Task: estimate the LDA result for Sn2GeSe6 (space group P-31m) (at 4.5 GPa).
Answer: lowest zone-center optical phonon frequency (negative if imaginary) 38.38 cm⁻¹